crystal, case, method, remark, minimum As–Ga bond length [Å], maximum As–Ga bond length [Å], distance from surface As to the bonded Si atom of the adsorbate [Å]
pristine GaAs(110), "surface As atom (bonded to 3 Ga, and to Si of the adsorbate; 0.4 Å below the adsorbate-free surface's top heavy atom) beside reacted SiHCl3 (split into Cl2HSi (on As) and Cl (on Ga)), at a coverage of 0.74/nm²", r2SCAN+rVV10, other products may be lower, 2.45, 2.56, 2.32